Computed values

Within PBEsol on HSE06 geometries, Bi_La in A-type lanthanum(III) oxide (charge +1, spin 1/2, about C3v symmetry, nucleus: La with 7 O at 2.35 to 2.71 Å, 2.48 Å from the atom with the most spin, mean of 6 alike) (remark: this charge is never the stable one; the isotropic part lacks core polarization) is found to have an isotropic ¹³⁹La hyperfine coupling a of -1.17 MHz and an axial ¹³⁹La hyperfine coupling b (A∥ = a + 2b) of 1.21 MHz.